Computed values

Calculations on HfSnTe2Se2 (C2, #5) with GLLB-SC yield a hole effective mass mh* harmonically averaged over directions of 0.725 mₑ.
Calculations on PtNiSi (P63/mmc) with DFT (PBEsol) yield a mean density of states in a window of roughly ±0.2 eV centred on EF of 0.512 states/eV per atom.
Calculations on La2GeSiO7 (Cm) (on the lattice of In2GeSiO7) with HSE06 hybrid DFT yield a theoretical bandgap energy of 6.08 eV.
With DFT (PBE), we obtain for Na3CuI4 (R-3m, #166) (on the lattice of Ag3CuI4) a theoretical bandgap energy of 1.90 eV.
Calculations on Ti4Cu5Ni (P4/mmm, #123) with MACE-MPA-0 (machine-learned potential) yield a ΔEf of -0.04 eV atom⁻¹.
With PET-OMat-S (machine-learned potential), we obtain for TiAl (P-6m2) (-1.6% biaxial strain in the (11-20) plane) a wavenumber of the lowest-lying optical phonon at the Brillouin zone centre (negative if imaginary) of 165.1 cm-1.
Calculations on PdFe (P4/mmm, #123) (on the lattice of NiFe) with CHGNet 0.3.0 (machine-learned potential) yield an incompressibility of 485 GPa.
Calculations on YBiSc2In2N6 (C2, #5) (at 2 GPa) with HSE03 yield a theoretical smallest direct gap of 2.015 eV.
With GW (G0W0@LDA), we obtain for ScInN2 (P4/mmm) (-0.75% uniaxial strain along [001]) a theoretical bandgap energy of 1.40 eV.
Calculations on ordered ScTa0.5Nb0.5O4 (P2, #3) (+2.4% uniaxial strain along [100]) with DFT-LDA (remark: doubtful) yield an electron effective mass m* of 2.29 mₑ.
With RPBE, we obtain for VWSb2 (P-3m1, #164) a net magnetization of 0.20 μB per atom.
With r2SCAN meta-GGA, we obtain for Sn2ZrTiO6 (P4mm) an average volume per atom of 13.7 Å³ per atom.
With WC, we obtain for Pb2ZrTiO6 (Pmm2) (+0.8% biaxial strain in the (001) plane) (remark: doubtful) a hole effective mass mh* harmonically averaged over directions of 0.525 mₑ.
Calculations on AlB5N6 (R32) (-0.8% uniaxial strain along [11-20]) with MACE-MPA-0+D3(BJ) (machine-learned potential) yield an average volume per atom of 9.3 Å³ per atom.
Calculations on a free-standing 2D crystal of InSbSTe2 (on the lattice of BiSbSTe2) with LAK (remark: doubtful) yield a CBM depth below vacuum of 5.44 eV.
With Stillinger-Weber (force field), we obtain for ordered Zn0.5Hg0.5S0.5Se0.5 (P3m1, #156) (at 1 GPa) an average volume per atom of 23.7 Å³ per atom.